Simulation summary

formula, symmetry, system, functional, remark, magnetic moment per atom [μB per atom]
AgSnTi, "F-43m, No. 216", in the unit cell of ScAgSn, DFT-LDA, -, 0.18
AuFe2Ni3, "P4/mmm, No. 123", in the unit cell of Fe2Ni3Cu, DFT-LDA, -, 1.07
Cr2Pt3, I4/mmm, -, DFT-LDA, doubtful, 0.00
FeLaO6Sr2, "Fm-3m, No. 225", -, GGA-PBEsol, not the ground state, 0.30
Al6Co4MoW, "I4/mmm, No. 139", -, GGA-PBEsol, -, 0.02
MnSn4, "Im-3m, No. 229", -, DFT-LDA, -, 0.67
F6FeV, "R-3, No. 148", "+2% biaxial strain in (0001), no Poisson relaxation", MS-PBEl, -, 0.38
CuFr2I6Mo, "Fm-3m, No. 225", under an applied pressure of 1.5 GPa, PBEsol+SOC, not the ground state, 0.30